DFT results

a single Ru adatom on Cu(100) with Sb in a quarter of its top layer was studied in r2SCAN+rVV10 (remark: this method missed its lab check on metal adatoms; the adatom is metastable, as it's lower once it enters or rearranges the surface; the added element's arrangement is assumed), where its adatom binding energy relative to the free atom (negative = bound) equals -3.519 eV.